First-principles data

compound & symmetry & functional & remark & E$_{mix}$ (ref. Ca$_2$LaSe$_3$ and Ca$_2$YSe$_3$, both P$\bar{3}$m1) [meV/atom] \\
\hline
Ca$_4$LaYSe$_6$ & C2/m & r2SCAN+SOC & doubtful: it includes the strain energy of another functional's geometry & 4.634 \\